First-principles data

| Crystal | Symmetry | Case | Theory | Remark | Result | experimental value |
|---|---|---|---|---|---|---|
| MgNi2Ga | - | (110) surface slab, thickness ≈ 8 Å | DFT-PBEsol | - | lattice parameter a 4.129 angstrom; b-axis length 5.991 angstrom; mean NN distance 2.456 angstrom; height difference Δz between the highest and lowest atoms 6.612 angstrom | - |
| rhombohedral SiGeSb2Se6 | R3, #146 | - | rev-vdW-DF2 | - | shear modulus (VRH average) 15.24 GPa; isotropic Young's modulus in the Voigt–Reuss–Hill (VRH) scheme 38.78 GPa; maximum zone-centre vibrational frequency of the computational cell 421.4 cm^-1; SiSbSe3–GeSbSe3 mixing energy (R-3 endmembers as reference) -0.682 meV/atom; Poisson's ratio from the Hill-averaged bulk and shear moduli 0.273 | - |
| tetragonal LaPtAs (110) surface | I41md, #109 | thickness t = 4.5 Å | WC | - | D(E) averaged from about 0.2 eV below to about 0.2 eV above EF 0.625 states/eV per atom | - |
| orthorhombic Mg3V2O8 | Cmce, #64 | selenium on the magnesium site (site 2 of 2), 1 out of 6 | HISS | - | calculated largest energy gap near the Fermi level 2.669 eV; calculated energy separation between the highest filled and lowest empty states 2.669 eV | undoped Mg3V2O8 (Cmce): optical gap 3.85 eV (fundamental absorption boundary, optical absorption) |
| monoclinic VB3 (001) surface | C2/m, #12 | thickness t = 5.5 Å | DFT-HSE06 | doubtful: it includes the strain energy of another functional's geometry | surface energy 2.93 J/m^2 | - |
| rhombohedral Cd2Zn3SSe4 | R3m, #160 | - | DFT-r2SCAN | - | lattice parameter a 4.092 angstrom; unit-cell parameter c 50.49 angstrom | - |
| tetragonal CaMgIn | I4/mmm, #139 | neutral hydrogen in an interstitial position, 30-site supercell | mTASK | - | D(E) averaged from about 0.4 eV below to about 0.4 eV above EF 0.492 states/eV per atom | - |
| Sc2IrPt3 | R-3m | - | DFT-HSE06 | - | D(E) averaged from about 0.4 eV below to about 0.4 eV above EF 0.732 states/eV per atom; shear modulus (VRH average) 80.24 GPa; isotropic Young's modulus in the Voigt–Reuss–Hill (VRH) scheme 213.1 GPa; C11 338.0 GPa; C12 163.2 GPa; C13 130.1 GPa | - |
| monoclinic RbInSeS | P2/m, #10 | - | DFT-HSE06 | - | electron effective mass m* 0.19 mₑ | - |
| tetragonal InGa5Sb6 | P-4m2, #115 | - | M06-SX | - | calculated largest energy gap near the Fermi level 0.703 eV; calculated energy separation between the highest filled and lowest empty states 0.703 eV | - |
| tetragonal MoFePtNi | I-4m2, #119 | - | HSE12s | - | D(E) averaged from about 0.2 eV below to about 0.2 eV above EF 0.547 states/eV per atom; spin polarization P close to the Fermi level -17.41 %; maximum atom-resolved spin moment 3.520 μB | - |
| monoclinic SiS2 | P21/c, #14 | - | r2SCAN0 | - | calculated largest energy gap near the Fermi level 5.008 eV; calculated energy separation between the highest filled and lowest empty states 5.008 eV | - |
| orthorhombic Mn4Cr3Ru | Pmmm, #47 | - | DFT-r2SCAN | doubtful | net spin moment 0.71 μ_B/atom | - |
| tetragonal UPd2Ge2 (100) surface | I4/mmm, #139 | thickness t = 8.2 Å | DFT-r2SCAN | not the ground state | electron work function 4.12 eV | - |
| MgIr2In | Fm-3m | (110) surface, 11.1 Å film | HISS | doubtful | D(E) averaged from about 0.2 eV below to about 0.2 eV above EF 0.240 states/eV per atom | - |
| Cs3KAg2Sb2 | Pm | - | DFT-HSE06 | - | lattice parameter a 6.860 angstrom; b-axis length 6.721 angstrom; unit-cell parameter c 7.481 angstrom | - |
| tetragonal AuSn5P4 | I4/mmm, #139 | - | DFT-r2SCAN | - | volume per atom 21.8 A^3/atom | - |
| monoclinic Ge8Si5C3 | Cm, #8 | arsenic on the silicon site (site 1 of 5), 1 out of 15 | BEEF-vdW | - | D(E) averaged from about 0.4 eV below to about 0.4 eV above EF 0.158 states/eV per atom | - |
| Ag2GeSSe2 | Cmc21 | (100) surface, 12.1 Å film | DFT (LDA) | doubtful: it includes the strain energy of another functional's geometry | surface energy 0.26 J/m^2 | - |
| rhombohedral Ti3GaC | R-3m, #166 | lead on the gallium site, 1 out of 7 | DFT-PBEsol | - | D(E) averaged from about 0.4 eV below to about 0.4 eV above EF 0.691 states/eV per atom | - |
| Nb2AlC MAX phase | P63/mmc, #194 | bismuth on the niobium site, 1 out of 16 | DFT-PBEsol | - | D(E) averaged from about 0.4 eV below to about 0.4 eV above EF 0.400 states/eV per atom | - |
| LaAg6Al6 | C2/m | neutral La interstitial, 26-atom cell | DFT-r2SCAN | - | maximum host-atom displacement 1.006 angstrom | - |
| triclinic ReSeTe | P-1, #2 | - | MACE-MPA-0+D3(BJ) (machine-learned potential) | - | minimum optical phonon frequency ω_min at the Γ point (imaginary modes negative) 78.94 cm^-1 | - |
| trigonal ordered ZnSe0.375Te0.625 | P3m1, #156 | antimony on the tellurium site (site 5 of 5), 1 out of 15 | r2SCAN+rVV10 | doubtful | calculated largest energy gap near the Fermi level 0.539 eV | - |